Within r²SCAN, the (101) surface of NaFeS2 (I-42d) is found to have a surface energy of 0.5 J/m2. Within r2SCAN+rVV10, trigonal LiPtTe₂ (P3̄m1, no. 164) is found to have a density of 8.60 g/cm³, an energy above competing phases of 161 meV/atom, a cohesive energy of 3.73 eV/atom and a states at Fermi level of 0.53 per eV per atom. cubic SrCu₃Ge₄O₁₂ (Im3̄, no. 204) was studied in r2SCAN+U, where its volume equals 10 Å³/atom. cubic HgZn₃S₄ (P4̄3m, no. 215) was studied in r2SCAN+rVV10, where its formation energy equals -0.8 eV/atom. orthorhombic MgCd₅As₄ (Ibca, no. 73) was studied in r2SCAN+rVV10, where its volume equals 25 Å³/atom. Within r2SCAN+U, rhombohedral CuCmO₂ (R3̄m, no. 166) (temperature: 300, grain: 50) (remark: without scattering by spins) is found to have a lattice thermal conductivity in its best direction at 300 K by the Boltzmann equation in r2SCAN+U of 4.79 W/(m K), a mean lattice thermal conductivity with one isotope of each element at 300 K by the Boltzmann equation in r2SCAN+U of 4.69 W/(m K), a lattice thermal conductivity along a at 300 K by the Boltzmann equation in r2SCAN+U of 4.61 W/(m K), a lattice thermal conductivity along b at 300 K by the Boltzmann equation in r2SCAN+U of 4.61 W/(m K) and a lattice thermal conductivity along c at 300 K by the Boltzmann equation in r2SCAN+U of 4.79 W/(m K). Within r²SCAN, monoclinic TiTa₂Nb₃Sn₂ (C2, no. 5) is found to have a magnetic moment of 0.0 μB/atom. Within r²SCAN, orthorhombic HfOBr₂ (Immm, no. 71) is found to have a shear modulus of 22 GPa and a Young's modulus of 54 GPa. Within r²SCAN, orthorhombic Rb₂CdGe (Cmcm, no. 63) is found to have a volume of 37 Å³/atom. Within HSE, PF3 (Pna21) is found to have a theoretical least direct gap of 7.28 eV. Within r²SCAN, cubic Hf₆Fe₁₅Ga₈ (Fm3̄m, no. 225) is found to have a largest atomic moment of 2.33 μB, a magnetisation of 0.67 T, a size of the spin polarisation at Fermi level of 5 % and a lead of parallel spins over the best other order of -23.4 meV per magnetic atom. Within HSE, rhombohedral Cu₆Cd₃Sb₄Se₁₂ (R3, no. 146) is found to have a theoretical band gap of 0.9 eV. Within r²SCAN, Ta4CN3 (Pm-3m) is found to have a shear modulus of 157 GPa and a Young's modulus of 410 GPa. Heusler Co₂TiSn (Fm3̄m, no. 225) was studied in r²SCAN, where its shear modulus equals 92 GPa and its Young's modulus equals 234 GPa. Within r²SCAN, an α-Gd₂Si₂O₇(011̄) slab is found to have a surface energy of 1.2 J/m2. The (112) surface of Mg2NiBeGe2 (P-4m2) (no spin) was studied in r²SCAN, where its surface energy equals 1.1 J/m2. Within Boltzmann equation in PET-MAD, on a structure that the potential relaxed and DFT didn't, cubic GeSi₂N₄ (Fd3̄m, no. 227) (temperature: 300) is found to have a mean lattice thermal conductivity at 300 K by the Boltzmann equation in a learned potential of 79.03 W/(m K), a lattice thermal conductivity in its best direction at 300 K by the Boltzmann equation in a learned potential of 79.03 W/(m K), a lattice thermal conductivity in its worst direction at 300 K by the Boltzmann equation in a learned potential of 79.03 W/(m K), a ratio of the best direction's lattice thermal conductivity to the worst's at 300 K by the Boltzmann equation in a learned potential of 1.00, a mean lattice thermal conductivity with one isotope of each element at 300 K by the Boltzmann equation in a learned potential of 86.13 W/(m K) and a mean width of the phonons, as a share of their frequency, at 300 K by the Boltzmann equation in a learned potential of 0.39 %. Within HSE, CaSnO3 (R-3) (temperature: 300) is found to have a lattice thermal conductivity along c at 300 K by the Boltzmann equation in HSE06 of 8.73 W/(m K). Measurements on CaSnO3 (Pnma) find a thermal conductivity of 0.0302 W/(cm K) (317.9 K, specimen density 5.08 g/cm3, 0.57% water absorption, second run). Within HSEsol, orthorhombic BiZrNbO₆ (Pna2₁, no. 33) is found to have a volume of 13 Å³/atom. Within Boltzmann equation in r2SCAN+rVV10, InGa3Sb4 (P-43m) is found to have a share of the lattice thermal conductivity that is tunnelling between modes at 300 K by the Boltzmann equation in r2SCAN of 1.00 %, a ratio of the best direction's lattice thermal conductivity to the worst's at 300 K by the Boltzmann equation in r2SCAN of 1.00, a lattice thermal conductivity in its worst direction at 300 K by the Boltzmann equation in r2SCAN of 17.40 W/(m K), a mean width of the phonons, as a share of their frequency, at 300 K by the Boltzmann equation in r2SCAN of 0.60 % and a mean lattice thermal conductivity in r2SCAN with dispersion forces at 300 K of 17.4 W/(m K). Within r2SCAN+rVV10, rhombohedral YSnS₂ (R3̄m, no. 166) is found to have a width of the hyperbolic range of photon energy of 0.42 eV, a chroma C* of 11, a lightness L* of 55, a redness a* of 11, a yellowness b* of 0.0 and a least plasma energy over polarisations of 1.82 eV. Within HSE, orthorhombic Ti₄WO₁₁ (Pmm2, no. 25) is found to have a volume of 12 Å³/atom. rhombohedral NaLaFe₆Pt₂Sb₂₄ (R3̄, no. 148) was studied in r2SCANh, where its density equals 8.23 g/cm³ and its energy above competing phases equals 89 meV/atom. Na2PdV2O7 (C2/c) was studied in r2SCAN+rVV10, where its formation energy equals -2.2 eV/atom.